Calculated properties

Within rev-vdW-DF2, the elementary step COH* + * → OH* + C* on Rh(111) is found to have a C-O distance in the transition state (breaking bond) of 2.10 Å, a magnitude of the transition state's imaginary frequency (rigid slab) of 205 cm-1, a net Bader charge on the adsorbate in the transition state of -0.61 e and a zero-point correction to the forward barrier of -0.05 eV.
W(NtBu)2(NMe2)2 adsorbed on β-Si3N4(0001) with 6.0 OH and 6.0 NH per nm² (adsorbed as the whole molecule, 0.67 per square nanometre) was studied in r2SCAN+rVV10 (remark: the surface is metastable, as it has a lower form), where its shortest hydrogen bond (O-H···N, from the surface's H to the acceptor) equals 1.64 Å, its largest change in W-N bond length on adsorption equals 0.065 Å, its largest change in C-N bond length on adsorption equals 0.019 Å and its largest change in C-H bond length on adsorption equals 0.010 Å.
Within rev-vdW-DF2//PBE0-D3(BJ), the gas-phase reaction CH2NH → HCN + H2 (remark: the same calculation in ωB97M-V missed its lab check on main-group barriers) is found to have an activation enthalpy at 298 K (one step) of 369.0 kJ/mol.
Within transition-state theory on RPBE//r2SCAN+rVV10, the ligand transfer F* + AlCl2(CH3) → Cl* + AlFCl(CH3), which hands Cl to a top Si atom (originally bonded to 3 O and 1 F) on α-cristobalite SiO2(101) with 4.9 F per nm² (1.63 nm² cell) (remark: r2SCAN+rVV10 missed its lab check on barriers; a higher saddle may lie on the way; the products lie above the transition state) is found to have a log10 of the rate of crossing the barrier in s⁻¹ (from the gas at 1 Torr, per free site, 150 °C) of -13.7, a log10 of the rate of crossing the barrier in s⁻¹ (from the gas at 1 Torr, per free site, 250 °C) of -11.1 and a log10 of the rate of crossing the barrier in s⁻¹ (from the gas at 1 Torr, per free site, 350 °C) of -9.3.
interstitial N at the coincidence interface of tetragonal MoSi2(110) with N-terminated TiN(111) (one solute atom per 0.71 nm², matched at 4:9 surface cells, rotated by 0.1°, TiN strained by 0.9% and 0.6%) was studied in PBEsol (remark: not checked against measurements; an idealized interface, with no sites tried inside the TiN), where its segregation energy from an interstitial site in bulk MoSi2 (negative if bound) (most stable site) equals -2.89 eV.
Within r2SCAN+rVV10, a single copper adatom at an A-type step, with its square microfacet, on Co(0001) is found to have an energy at the step's foot relative to the terrace of -0.560 eV.
La/F co-substituted polar orthorhombic ZrO2, La at 6.25% of the cation sublattice and F at 3.12% of the anion sublattice (zero pressure, one Zr30La2O62F2 SQS) was studied in r2SCAN+rVV10, where its effective coordination number of F equals 2.8 and its mean bond length of F equals 2.220 Å.
Within r2SCAN on HSE06 geometries, a vacancy of Zr in monoclinic ZrO2 [P21/c] (charge -1, spin 1/2, about C1 symmetry, nucleus: O with 1 O at 1.31 Å and 1 Zr at 2.75 Å, part of the defect and with the most spin) (remark: the state is in doubt) is found to have a quadrupole coupling eQVzz/h of ¹⁷O of 17.5 MHz and a net spin on the atom (in its Voronoi cell) of 0.612 electrons.
The reaction C6H17N2Si* + H2 → SiMe2(NMe2)2 + H* at a full inhibitor layer of bis(dimethylamino)dimethylsilane (bound by SiMe2(NMe2)2 → SiC6H17N2* + ½ H2; 2.0 per nm²) on clean molybdenum (110) surface (1.54 nm² of surface per supercell) was studied in RPBE//r2SCAN+rVV10 (remark: r2SCAN+rVV10 missed its lab check on layers' densities and losses; a barrierless path may exist; a higher saddle may lie on the way), where its transition-state energy (relative to the separated reactants) equals 0.17 eV and its largest barrier from a minimum on the path itself equals 0.92 eV.
Within PBEsol on r2SCAN geometries, substitutional F solute on the O site at the (0001) deformation fault (I2) in ZnO (zinc monoxide) [P6_3mc] (net charge +1 e) (remark: not checked against measurements) is found to have a segregation energy (on the site nearest the fault plane, negative if bound, from the side of the polar fault on which the guest's energy is lower) of 0.070 eV and a segregation energy (on the lowest site near the fault, negative if bound, from the side of the polar fault on which the guest's energy is lower) of 0.008 eV.
Within HISS + transition-state theory with r2SCAN prefactors, amorphous gallium zinc oxide (Ga:Zn = 1:1 in atomic ratio) with interstitial hydrogen (structure 2, 162 atoms per cell) (remark: a learned potential made the glass; the activation energy is too high, to judge by measurements) is found to have a log10 of the defect's diffusivity in cm²/s (at 100 °C, Fermi level at the conduction band minimum, with trapping at charge -1) of -28.0, a log10 of the defect's diffusivity in cm²/s (at 200 °C, Fermi level at the conduction band minimum, with trapping at charge -1) of -22.3, a log10 of the defect's diffusivity in cm²/s (at 300 °C, Fermi level at the conduction band minimum, with trapping at charge -1) of -18.6 and a log10 of the defect's diffusivity in cm²/s (at 400 °C, Fermi level at the conduction band minimum, with trapping at charge -1) of -15.9.
the gas-phase dissociative electron attachment e⁻ + GaCl2(SMe) → GaCl(SMe)⁻ + Cl was studied in r2SCAN-D4//ωB97X-D3(BJ) (remark: not checked against measurements), where its thermochemical threshold energy at 0 K equals 1.73 eV.